formula	symmetry	system	method	remark	result	expt.
Li2In2TeSe3	C2	-	DFT (r2SCAN)	-	volume 28.0 Å³/atom	-
In4AlAs5	R3m	-	LAK	-	theoretical band gap 0.87 eV	-
CdZnSi2SbP3	P1	-	DFT (LDA)	without LO-TO splitting	highest zone-center phonon 475 cm-1	-
PInO3	Cmc21	-	DFT (r2SCAN)	-	density 4.799 g/cm³; mean distance to the nearest neighbour 1.665 Å; lattice constant a 5.345 Å; lattice constant b 7.407 Å; lattice constant c 6.775 Å; mean distance from the P site to its 5 nearest neighbours 2.069 Å	-
rock-salt nickel(II) oxide	-	-	TASK	not the ground state	largest spin moment on one atom 1.694 μB	ordered moment = 1.81 μB (single crystal, for Ni, spin moment gS, neutron diffraction)
NaNCO	R-3	cell parameters taken from AgNCO	CAM-B3LYP	-	theoretical smallest direct gap 9.325 eV	-
Ta2AsPO10	P-4m2	-	SevenNet-0 (machine-learned potential)	-	formation energy -2.31 eV/atom	-
LiAlSe2 (lithium aluminum selenide)	P-3m1	-	DFT-PBEsol	-	electron effective mass 0.35 m_e	-